Simulation summary

At the HSE level, oxygen vacancy near the a-Y2O3/a-SiO2 interface (a-Y2O3 side, 5.3 Å from interface 1, site with 3 Y nearest neighbors) (remark: one site in one model; this method missed its lab check) shows an isotropic hyperfine coupling constant A_iso of the 89Y nucleus with the most spin density, charge state +1 of -90.4 MHz.